DFT results

compound & space group & functional & result \\
\hline
tetragonal Ba₂AuZn₃Sn₄ & P4̄m2 & r2SCAN meta-GGA & volume 25.8 Å³/atom \\
rhombohedral Cs₅Rb₃F₈ & R3̄m & r2SCAN meta-GGA & electrons per atom (filled shells, Cs 5p) 5.9; band centre from the valence band top (filled shells, Cs 5p) -5.39 eV; electrons per atom (filled shells, Rb 4p) 6.0; band centre from the valence band top (filled shells, Rb 4p) -7.77 eV; electrons per atom (filled shells, F 2p) 5.9; band centre from the valence band top (filled shells, F 2p) -0.52 eV \\
Y2Co2In2C & C2/m & r2SCAN meta-GGA & electrons per atom (filled shells, In 5p) 2.4; band centre from the Fermi level (filled shells, In 5p) -2.36 eV; electrons per atom (filled shells, C 2p) 3.3; band centre from the Fermi level (filled shells, C 2p) -3.98 eV \\
OsCl3F & Pmma & r2SCAN+rVV10 & distance to the next valence band of its spin 0.00 eV \\